Crystal & Case & Theory & Remark & Result \\
\hline
CoCp(CO)2 adsorbed on hydroxylated wurtzite ZnO(10-10), with 3.0 terminal OH, 3.0 bridging OH and 3.0 H2O per nm² & undissociated, 0.75 molecules/nm² & r2SCAN+rVV10 & not checked against measurements & adsorption energy, negative when adsorption is favourable -0.63 eV \\
SiHF3 adsorbed on the Si-terminated HfSi(210) surface (b < c < a) & - & r2SCAN+rVV10//rev-vdW-DF2 & the same calculation in rev-vdW-DF2 missed its lab check; some starts fell apart, so it may be short-lived & surface binding energy of the adsorbate, E_b (negative if bound) -1.20 eV; reaction energy to form it from the gases HF, SiH4 and H2 -5.36 eV \\
adsorbed AlI3 on the mixed Al/Ni-terminated (110) surface of NiAl with an ethylcyclopentadienyl (EtCp) precoverage of 3.0 per nm² & A = 1.64 nm² & optB88-vdW//rev-vdW-DF2 & the same calculation in rev-vdW-DF2 missed its lab check on clean surfaces; an adsorbed state may be short-lived; it may split as it lands & surface binding energy of the adsorbate, E_b (negative if bound) -1.93 eV \\
SiH3CH3/Si-terminated NbSi2(10-12) with an Cl precoverage of 9.1 nm⁻² & A = 1.53 nm² & RPBE//rev-vdW-DF2 & the same calculation in rev-vdW-DF2 missed its lab check on clean surfaces; the surface itself rearranges; an adsorbed state may be short-lived; the layer has a lower arrangement that the search missed; the search may have missed a lower arrangement of the layer; may include a further rebuilding of the surface & surface binding energy of the adsorbate, E_b (negative if bound) 0.17 eV \\
HCHO on CH2CHCHCH2/Mo(110) at a precoverage of 1.8 CH2CHCHCH2/nm² & A = 1.12 nm² & r2SCAN+rVV10//rev-vdW-DF2 & the same calculation in rev-vdW-DF2 missed its lab check on clean surfaces; the layer has a lower arrangement that the search missed & surface binding energy of the adsorbate, E_b (negative if bound) -2.72 eV; shift in adsorption energy vs. the clean surface (positive if weaker) -0.04 eV \\
CF2O(ads) on Ir(100) & - & optB88-vdW//rev-vdW-DF2 & the same calculation in rev-vdW-DF2 missed its lab check & surface binding energy of the adsorbate, E_b (negative if bound) -0.69 eV; reaction energy of formation from gaseous H2O, CH4, HF and H2 1.99 eV \\
Co(acac)3 adsorbed on Si-terminated CoSi2(111) precovered with 2.0 N(CH3)2 per nm² & 1.49 nm² cell, acac: acetylacetonate & optB88-vdW//rev-vdW-DF2 & the same calculation in rev-vdW-DF2 missed its lab check on clean surfaces & surface binding energy of the adsorbate, E_b (negative if bound) -1.32 eV \\
Ta(CH3)3Cl2* on Al-terminated Al3Ta(110) precovered with 17.2 Al*/nm² & A = 1.4 nm² & optB88-vdW//rev-vdW-DF2 & the same calculation in rev-vdW-DF2 missed its lab check on clean surfaces & surface binding energy of the adsorbate, E_b (negative if bound) -0.61 eV \\
Si(OEt)4 adsorbed on amorphous HfO2 with 6.7 F per nm² & undissociated, 0.84 molecules/nm² & RPBE-D3//r2SCAN+rVV10 & not checked against measurements; one small patch, and a learned potential made the glass; the surface is metastable, as it has a lower form & adsorption energy, negative when adsorption is favourable -1.87 eV \\
Si2H6 adsorbed on fluorinated anatase TiO2(101), with 5.2 terminal F and 5.2 bridging F per nm² & undissociated, 0.86 molecules/nm² & HSE06-D3//r2SCAN+rVV10 & not checked against measurements; at best metastable, as a reacted form is lower in r2SCAN+rVV10 & adsorption energy, negative when adsorption is favourable -0.41 eV \\
Al(CH3)2Cl adsorbed on Al-terminated θ-CuAl2(001) precovered with 2.2 Me-amd per nm² & 1.83 nm² cell, Me-amd: N,N'-dimethylacetamidinate & RPBE//rev-vdW-DF2 & the same calculation in rev-vdW-DF2 missed its lab check on clean surfaces; the layer rearranges into a lower form than its reference & surface binding energy of the adsorbate, E_b (negative if bound) 0.04 eV \\
pyridine adsorbed on bare α-Al2O3(1-102) & undissociated, 0.82 molecules/nm² & ωB97M-V//r2SCAN+rVV10 & - & adsorption energy, negative when adsorption is favourable -1.84 eV \\
CH3F adsorbed on bare monoclinic ZrO2(-111) & coverage 0.75 per nm², intact & rev-vdW-DF2//r2SCAN+rVV10 & not checked against measurements & adsorption energy, negative when adsorption is favourable -0.61 eV \\
Si2Cl6 adsorbed on Si-terminated tetragonal MoSi2(112) precovered with 3.0 (Cp) per nm² & A = 1.65 nm² & rev-vdW-DF2 & this method missed its lab check on clean surfaces; the search may have missed a lower arrangement of the layer & surface binding energy of the adsorbate, E_b (negative if bound) -0.61 eV \\
N2H4 adsorbed on Rh(111) precovered with 1.3 hfac per nm² & 1.57 nm² cell, hfac: hexafluoroacetylacetonate & optB88-vdW//rev-vdW-DF2 & the same calculation in rev-vdW-DF2 missed its lab check on clean surfaces & surface binding energy of the adsorbate, E_b (negative if bound) -2.17 eV \\
Al(CH3)3 adsorbed on the PF3-precovered (3.3 nm⁻²), Al/Co-terminated CoAl(110) surface & A = 0.91 nm² & r2SCAN+rVV10//rev-vdW-DF2 & the same calculation in rev-vdW-DF2 missed its lab check on clean surfaces; it may split as it lands; the slab's lower magnetic state isn't used & surface binding energy of the adsorbate, E_b (negative if bound) -1.31 eV \\
CH3/Al-terminated Al3Ti(110) with an F precoverage of 15.0 nm⁻² & A = 1.4 nm² & optB88-vdW//rev-vdW-DF2 & the same calculation in rev-vdW-DF2 missed its lab check on clean surfaces; the surface itself rearranges; the layer rearranges into a lower form than its reference; may include a further rebuilding of the surface & surface binding energy of the adsorbate, E_b (negative if bound) -2.83 eV; shift in adsorption energy vs. the clean surface (positive if weaker) -0.88 eV \\
MoO2Cl2 adsorbed on fluorinated bixbyite In2O3(111), with 10.1 F per nm² & coverage 0.56 per nm², intact & RPBE-D3//r2SCAN+rVV10 & not checked against measurements; one of several forms of this termination; at best metastable, as a reacted form is lower in r2SCAN+rVV10 & adsorption energy, negative when adsorption is favourable -0.80 eV \\
atomic N adsorbed on graphite(0001) & coverage of 0.77 nm⁻² & RPBE-D3//r2SCAN+rVV10 & not checked against measurements & adsorption energy, negative when adsorption is favourable -0.55 eV; adsorption energy relative to ½ N2 4.50 eV \\
SnCl4 at the mono-H-terminated Si(111) surface, one H per topmost Si & undissociated, 0.87 molecules/nm² & r2SCAN+rVV10 & not checked against measurements & adsorption energy, negative when adsorption is favourable -0.31 eV \\
Si2H6 on the Si-terminated (112) surface of tetragonal WSi2 bearing 9.6 CO species per nm² & A = 1.24 nm² & rev-vdW-DF2 & this method missed its lab check on clean surfaces; the surface itself rearranges; the layer rearranges into a lower form than its reference; an adsorbed state may be short-lived; the layer has a lower arrangement that the search missed; the search may have missed a lower arrangement of the layer; may include a further rebuilding of the surface; the layer is metastable & surface binding energy of the adsorbate, E_b (negative if bound) -0.41 eV; shift in adsorption energy vs. the clean surface (positive if weaker) -0.02 eV \\
AsH3 on bare beta-Si3N4(0001) & undissociated, 0.67 molecules/nm² & RPBE-D3//r2SCAN+rVV10 & not checked against measurements; the surface is metastable, as it has a lower form; at best metastable, as a reacted form is lower in r2SCAN+rVV10 & adsorption energy, negative when adsorption is favourable -1.36 eV \\
N2O on CH2CHCHCH2/Ru(0001) at a precoverage of 2.0 CH2CHCHCH2/nm² & A = 1.02 nm² & RPBE//rev-vdW-DF2 & the same calculation in rev-vdW-DF2 missed its lab check on clean surfaces & surface binding energy of the adsorbate, E_b (negative if bound) -0.36 eV \\
ZnEt2 adsorbed on bare Ge(111), with adatoms and rest atoms (2×2) & undissociated, 0.60 molecules/nm² & rev-vdW-DF2//r2SCAN+rVV10 & the same calculation in r2SCAN+rVV10 missed its lab check; at best metastable, as a reacted form is lower in r2SCAN+rVV10 & adsorption energy, negative when adsorption is favourable -0.55 eV \\